DFT results

When an I atom (bonded to 3 Mo of the surface) of reacted TiI4 (split into I3Ti (on Mo) and I (on Mo)) on clean Mo(110) (coverage 0.89 per nm²) is calculated with r²SCAN+rVV10 (remark: other products may be lower), the shortest bond length I-Mo (to the surface) is 2.84 Å, the longest bond length I-Mo (to the surface) is 2.88 Å and the height above the adsorbate-free surface's top heavy atom is 2.3 Å.